Calculated properties

## ZnO (P6₃mc, #186), slip by 1/3[-12-10] on (10-10), glide-plane interlayer distance 1.86 Å, biaxially compressed by 2% parallel to the slip plane
LDA on r2SCAN geometries results
remark: not checked against measurements
unstable stacking fault energy γ_usf with relaxation only normal to the slip plane: 984 mJ/m²